First-principles data

ωB97M-V//ωB97X-D3(BJ) run on electron-impact ion-pair formation from gas-phase GaCl(NH₃) giving Ga(NH₃)⁺ and Cl⁻ (remark: not checked against measurements) finished: thermodynamic threshold energy at 0 K = 6.15 eV
PBE0-D3(BJ)//ωB97X-D3(BJ) run on SiCl₂Br + Cl⁺ + 2e⁻ channel in the electron ionization of gas-phase SiCl₃Br (remark: not checked against measurements) finished: thermodynamic threshold energy at 0 K = 17.46 eV